DFT results

Within r2SCAN+rVV10, BaSr2SbN (P4/mmm) is found to have a K/μ of 1.30, a v$_{l}$ of 4.40 km s⁻¹, a S-wave velocity V$_{S}$ of 2.71 km s⁻¹, an average sound speed v$_{avg}$ of 2.99 km s⁻¹, a Debye temperature θ$_{D}$ of 288 K and an amorphous limit of the lattice thermal conductivity of 0.57 W/m·K.

Within r²SCAN, strontium magnesium fluoride (SrMgF$_{4}$) (Cmc2$_{1}$, No. 36) is found to have a K/μ of 2.08, a v$_{l}$ of 5.56 km s⁻¹, a S-wave velocity V$_{S}$ of 3.01 km s⁻¹, an average sound speed v$_{avg}$ of 3.36 km s⁻¹, a Debye temperature θ$_{D}$ of 423 K and an amorphous limit of the lattice thermal conductivity of 1.1 W/m·K.

Within r2SCAN+rVV10, C$_{7}$H$_{7}$LiO$_{4}$ (P2$_{1}$/c, No. 14) is found to have a K/μ of 3.46, a v$_{l}$ of 3.81 km s⁻¹, a S-wave velocity V$_{S}$ of 1.74 km s⁻¹, an average sound speed v$_{avg}$ of 1.96 km s⁻¹, a Debye temperature θ$_{D}$ of 276 K and an amorphous limit of the lattice thermal conductivity of 0.91 W/m·K.

barium hafnium fluoride (BaHfF$_{6}$) (R$\bar{3}$m, No. 166) was studied in r²SCAN, where its K/μ equals 2.28, its v$_{l}$ equals 3.92 km s⁻¹, its S-wave velocity V$_{S}$ equals 2.06 km s⁻¹, its average sound speed v$_{avg}$ equals 2.30 km s⁻¹, its Debye temperature θ$_{D}$ equals 276 K and its amorphous limit of the lattice thermal conductivity equals 0.72 W/m·K.

Within r2SCAN+rVV10, IrBi2 (P21/c) (remark: metallic, and in good metals electrons carry most of the heat) is found to have a K/μ of 1.86, a v$_{l}$ of 3.68 km s⁻¹, a S-wave velocity V$_{S}$ of 2.06 km s⁻¹, an average sound speed v$_{avg}$ of 2.30 km s⁻¹, a Debye temperature θ$_{D}$ of 235 K and an amorphous limit of the lattice thermal conductivity of 0.51 W/m·K.

intermetallic Ti$_{4}$CuAu$_{3}$ (P4mm, No. 99) was studied in r²SCAN (remark: metallic, and in good metals electrons carry most of the heat), where its K/μ equals 2.29, its v$_{l}$ equals 4.74 km s⁻¹, its S-wave velocity V$_{S}$ equals 2.49 km s⁻¹, its average sound speed v$_{avg}$ equals 2.79 km s⁻¹, its Debye temperature θ$_{D}$ equals 328 K and its amorphous limit of the lattice thermal conductivity equals 0.84 W/m·K.

Within r²SCAN, Sr4HfO6 (R-3c) is found to have a K/μ of 1.86, a v$_{l}$ of 5.25 km s⁻¹, a S-wave velocity V$_{S}$ of 2.94 km s⁻¹, an average sound speed v$_{avg}$ of 3.27 km s⁻¹, a Debye temperature θ$_{D}$ of 389 K and an amorphous limit of the lattice thermal conductivity of 0.99 W/m·K.

intermetallic Ta$_{5}$Mo$_{4}$Zn (P4/mmm, No. 123) was studied in r²SCAN (remark: metallic, and in good metals electrons carry most of the heat), where its K/μ equals 2.92, its v$_{l}$ equals 4.86 km s⁻¹, its S-wave velocity V$_{S}$ equals 2.36 km s⁻¹, its average sound speed v$_{avg}$ equals 2.65 km s⁻¹, its Debye temperature θ$_{D}$ equals 310 K and its amorphous limit of the lattice thermal conductivity equals 0.82 W/m·K.

Within r²SCAN, palladium zinc arsenide (Pd$_{8}$ZnAs$_{2}$) (Cm, No. 8) (remark: metallic, and in good metals electrons carry most of the heat) is found to have a K/μ of 6.16, a v$_{l}$ of 4.28 km s⁻¹, a S-wave velocity V$_{S}$ of 1.56 km s⁻¹, an average sound speed v$_{avg}$ of 1.77 km s⁻¹, a Debye temperature θ$_{D}$ of 213 K and an amorphous limit of the lattice thermal conductivity of 0.67 W/m·K.

Within r²SCAN, theta-TaN (remark: metallic, and in good metals electrons carry most of the heat) is found to have a K/μ of 1.40, a v$_{l}$ of 6.85 km s⁻¹, a S-wave velocity V$_{S}$ of 4.14 km s⁻¹, an average sound speed v$_{avg}$ of 4.58 km s⁻¹, a Debye temperature θ$_{D}$ of 618 K and an amorphous limit of the lattice thermal conductivity of 1.7 W/m·K.

La2CuSn6 (Amm2) was studied in r²SCAN (remark: metallic, and in good metals electrons carry most of the heat), where its K/μ equals 1.52, its v$_{l}$ equals 4.03 km s⁻¹, its S-wave velocity V$_{S}$ equals 2.39 km s⁻¹, its average sound speed v$_{avg}$ equals 2.64 km s⁻¹, its Debye temperature θ$_{D}$ equals 262 K and its amorphous limit of the lattice thermal conductivity equals 0.54 W/m·K.

Within r²SCAN, intermetallic Zr$_{2}$RhIr (Cmcm, No. 63) (remark: metallic, and in good metals electrons carry most of the heat) is found to have a K/μ of 2.95, a v$_{l}$ of 4.98 km s⁻¹, a S-wave velocity V$_{S}$ of 2.41 km s⁻¹, an average sound speed v$_{avg}$ of 2.70 km s⁻¹, a Debye temperature θ$_{D}$ of 306 K and an amorphous limit of the lattice thermal conductivity of 0.79 W/m·K.

scandium platinum silicide (ScPt$_{2}$Si$_{3}$) (C2/m, No. 12) was studied in r²SCAN (remark: metallic, and in good metals electrons carry most of the heat), where its K/μ equals 2.63, its v$_{l}$ equals 5.25 km s⁻¹, its S-wave velocity V$_{S}$ equals 2.64 km s⁻¹, its average sound speed v$_{avg}$ equals 2.96 km s⁻¹, its Debye temperature θ$_{D}$ equals 350 K and its amorphous limit of the lattice thermal conductivity equals 0.92 W/m·K.

Within r²SCAN, SrPdSn2 (Cmcm) (remark: metallic, and in good metals electrons carry most of the heat) is found to have a K/μ of 2.39, a v$_{l}$ of 3.76 km s⁻¹, a S-wave velocity V$_{S}$ of 1.95 km s⁻¹, an average sound speed v$_{avg}$ of 2.18 km s⁻¹, a Debye temperature θ$_{D}$ of 218 K and an amorphous limit of the lattice thermal conductivity of 0.48 W/m·K.

intermetallic Mg$_{15}$V (P$\bar{6}$m2, No. 187) was studied in r²SCAN (remark: metallic, and in good metals electrons carry most of the heat), where its K/μ equals 1.54, its v$_{l}$ equals 6.35 km s⁻¹, its S-wave velocity V$_{S}$ equals 3.75 km s⁻¹, its average sound speed v$_{avg}$ equals 4.15 km s⁻¹, its Debye temperature θ$_{D}$ equals 441 K and its amorphous limit of the lattice thermal conductivity equals 0.98 W/m·K.

Within r2SCAN+rVV10, C$_{7}$H$_{14}$CuN$_{4}$S$_{2}$ (P2$_{1}$, No. 4) is found to have a K/μ of 2.05, a v$_{l}$ of 3.64 km s⁻¹, a S-wave velocity V$_{S}$ of 1.98 km s⁻¹, an average sound speed v$_{avg}$ of 2.21 km s⁻¹, a Debye temperature θ$_{D}$ of 307 K and an amorphous limit of the lattice thermal conductivity of 0.92 W/m·K.